DFT results

P42/nmc-phase Hf$_{0.5}$Zr$_{0.5}$O$_{2}$ whose cation sites are 6.25% Ag and whose O sites are 4.69% vacant, the vacancies compensating the dopant, stress-free, one quasi-random Hf15Zr15Ag2O61 cell | r2SCAN+rVV10 (remark: not checked against measurements; the tetragonal cell is distorted, and is tetragonal only on average) | polycrystalline bulk modulus in the Hill approximation 192 GPa | G$_{H}$ 70 GPa
tetragonal ZrO$_{2}$ in P42/nmc with La at 3.12% and Sc at 3.12% of the cation sites and O vacancies at 1.56% of the O sites for charge neutrality, stress-free, one quasi-random Zr30LaScO63 cell | r2SCAN+rVV10 (remark: not checked against measurements) | polycrystalline bulk modulus in the Hill approximation 180 GPa | G$_{H}$ 64 GPa
polar orthorhombic (Pca21) HfO$_{2}$ with V on 12.5% of the cation sites and N on 6.25% of the anion sites, stress-free, one quasi-random Hf28V4O60N4 cell | DFT (LDA) (remark: not checked against measurements) | polycrystalline bulk modulus in the Hill approximation 139 GPa | G$_{H}$ 80 GPa
Y,F-codoped monoclinic Hf$_{0.5}$Zr$_{0.5}$O$_{2}$ (P21/c) with Y on 3.12% of cation sites and F on 1.56% of anion sites, stress-free, one quasi-random Zr16Hf15YO63F cell | r2SCAN+rVV10 (remark: not checked against measurements) | polycrystalline bulk modulus in the Hill approximation 179 GPa | G$_{H}$ 96 GPa
monoclinic (P21/c) ZrO2 with Mg on 6.25% of the cation sites and Ta on 12.5% of the cation sites, stress-free, one quasi-random Zr26Ta4Mg2O64 cell | r2SCAN+rVV10 (remark: not checked against measurements) | polycrystalline bulk modulus in the Hill approximation 169 GPa | G$_{H}$ 91 GPa
Hf$_{0.5}$Zr$_{0.5}$O$_{2}$:(Ba,W) in the polar Pca2₁ phase, on 3.12% and 3.12% of cation sites respectively, stress-free, one quasi-random Hf15Zr15BaWO64 cell | r2SCAN+rVV10 (remark: not checked against measurements) | polycrystalline bulk modulus in the Hill approximation 192 GPa | G$_{H}$ 103 GPa
P42/nmc-phase ZrO$_{2}$ whose cation sites are 12.5% Pr and whose O sites are 3.12% vacant, the vacancies compensating the dopant, stress-free, one quasi-random Zr28Pr4O62 cell | r2SCAN+rVV10 (remark: not checked against measurements) | polycrystalline bulk modulus in the Hill approximation 196 GPa | G$_{H}$ 68 GPa
HfO$_{2}$:(Al,Mo) in the polar Pca2₁ phase, on 12.5% and 6.25% of cation sites respectively, stress-free, one quasi-random Hf26Al4Mo2O64 cell | DFT (LDA) (remark: not checked against measurements; uncertain, as one strain is very soft) | polycrystalline bulk modulus in the Hill approximation 176 GPa | G$_{H}$ 96 GPa
polar orthorhombic (Pca21) ZrO2 with Zn on 6.25% of the cation sites and Mo on 6.25% of the cation sites, stress-free, one quasi-random Zr28Zn2Mo2O64 cell | DFT-r2SCAN (remark: not checked against measurements) | polycrystalline bulk modulus in the Hill approximation 136 GPa | G$_{H}$ 85 GPa
HfO$_{2}$ (polar orthorhombic, Pca2_1) with Mg on 3.12% of cation sites and O-site vacancies of which 1.56% of O sites are compensating and 1.56% uncompensated, stress-free, one quasi-random Hf31MgO62 cell | DFT-HSE06 (remark: not checked against measurements) | polycrystalline bulk modulus in the Hill approximation 210 GPa | G$_{H}$ 109 GPa
Hf$_{0.5}$Zr$_{0.5}$O$_{2}$ (polar orthorhombic, Pca2_1) with Sr on 3.12% of cation sites and O-site vacancies of which 1.56% of O sites are compensating and 3.12% uncompensated, stress-free, one quasi-random Zr16Hf15SrO61 cell | DFT-r2SCAN (remark: not checked against measurements) | polycrystalline bulk modulus in the Hill approximation 201 GPa | G$_{H}$ 100 GPa
polar Pca2₁ HfO$_{2}$ containing Eu on 18.8% of cation sites together with compensating O-site vacancies on 4.69% of O sites, stress-free, one quasi-random Hf26Eu6O61 cell | DFT-HSE06 (remark: not checked against measurements; the polar phase is strongly distorted; a more distorted form of the stress-free polar phase is lower) | polycrystalline bulk modulus in the Hill approximation 191 GPa | G$_{H}$ 81 GPa